Calculated properties

## orthorhombic As1 In3 Sb2 in Imm2, at 4 GPa
DFT-PBEsol results
calculated band gap: 0.00 eV

## monoclinic O4 Ti1 W1 in P21/c
DFT-PBEsol results
calculated band gap: 0.00 eV

## tetragonal Nb1 O6 Sr2 Ti1 in P4/mmm
SevenNet-0 (machine-learned potential) results
C44: 67.23 GPa
Poisson's ratio from the Hill-averaged bulk and shear moduli: 0.293
longitudinal acoustic velocity (polycrystalline average): 7.175 km/s
transverse elastic wave velocity in the polycrystal: 3.879 km/s
Debye characteristic temperature from elastic data: 547.9 K

## tetragonal Mo1 O6 W1 in P4mm, at 6 GPa
DFT-PBE results
calculated band gap: 0.21 eV